{"compound": "Y2Co3CuGe4", "space_group": "P-4m2", "method": "DFT-r2SCAN", "average Bader volume of Y [Å³]": 14.9, "average Bader volume of Co [Å³]": 14.5, "average Bader volume of Cu [Å³]": 14.4, "average Bader volume of Ge [Å³]": 17.9}